Calculated properties

At the r2SCAN molecular dynamics level, the recoil ejection of F from the surface of clean Mo(110) + 3.6 F/nm² (topmost F, bonded to 3 Mo atoms of the slab, initial velocity along the outward normal, 0.84 nm² supercell, T = 0 K) (remark: not checked against measurements) shows an outward kinetic energy of the emitted fluorine atom far from the surface, estimated for a recoil of 7.875 eV of 2.39 eV. According to r2SCAN molecular dynamics, the recoil ejection of F from the surface of chlorine-terminated silicon (111) surface (one Cl per topmost atom) after replacing 7.8 chlorine atoms per square nanometer with fluorine (F knocked outward at 0° to the surface normal, no atom higher, 1 F-Si bond to the substrate, 1.15 nm² supercell at 0 K) (remark: not checked against measurements) has an outward kinetic energy of the emitted fluorine atom far from the surface, estimated for a recoil of 6.741 eV of 0.08 eV and an outward kinetic energy of the emitted fluorine atom far from the surface, estimated for a recoil of 8.312 eV of 2.02 eV.